DFT results

Compound & System & Theory & Remark & Result \\
\hline
amorphous SiO2 with 4.1 OH groups per square nanometer & reaction O-H* + (O)2Si(OEt)2* → (O)3Si(OEt)* + EtOH (later ligand exchange; following O-H* + Si(OEt)4 → O-Si(OEt)3* + EtOH and then O-H* + O-Si(OEt)3* → (O)2Si(OEt)2* + EtOH; the grafted Si is bonded to two O of the surface), 1.45 nm² cell & transition-state theory on r2SCAN+rVV10 & this method missed its lab check on barriers; may be largely strain; one patch of a glass that a learned potential made & log10 of the rate constant in s⁻¹ at 100 °C -11.5; log10 of the rate constant in s⁻¹ at 200 °C -6.4; log10 of the rate constant in s⁻¹ at 300 °C -3.1; log10 of the rate constant in s⁻¹ at 400 °C -0.8 \\
clean (2×1)-reconstructed Si0.5Ge0.5(001) under −2.0% epitaxial strain, matched to Si & reaction Si2H6(g) → Si2H5* + H* (dissociative adsorption) at the two atoms of one dimer (bare Ge and bare Ge), 2.36 nm² cell & transition-state theory on rev-vdW-DF2//r2SCAN+rVV10 & r2SCAN+rVV10 missed its lab check on barriers; one random arrangement of the alloy & log10 k_ads→TS (k in s⁻¹) at 800 °C 8.8; log10 k_ads→TS (k in s⁻¹) at 1000 °C 9.3 \\
H-covered Si(001)-2×1 & reaction H* + H* → H2(g) (recombinative desorption) at neighbouring atoms of two dimers in one row (Si-H and Si-H), 2.36 nm² cell & transition-state theory on HSE06-D3(BJ)//r2SCAN+rVV10 & r2SCAN+rVV10 missed its lab check on barriers & log10 of the rate constant in s⁻¹ at 400 °C -2.9; log10 of the rate constant in s⁻¹ at 600 °C 1.0; log10 of the rate constant in s⁻¹ at 800 °C 3.5; log10 of the rate constant in s⁻¹ at 1000 °C 5.1 \\